DFT results

formula & symmetry & system & method & nearest-neighbor Pt-Sn distance (charge state 0) [angstrom] \\
\hline
α-SnO & P4/nmm & interstitial Pt & DD-RSH-CAM & 2.48 \\